Calculations on Mn solute at the (20-21)[1-210] STGB in hcp Ru (on Ru sites, solute coverage 1.39 atoms/nm²) with PBEsol + Landauer transport (remark: the same calculation in r2SCAN missed its lab check on pure metals' clean boundaries; what a magnetic solute adds depends strongly on the functional; may not be converged) yield a spin-up specific resistance of 1.01 fΩ m² and a spin-resolved specific resistance (spin down) of 1.11 fΩ m².